Computed values

Within DFT-PBEsol, monoclinic Ag2 Bi2 Na1 Rb3 (space group Pm) is found to have a formation enthalpy of -0.26 eV/atom.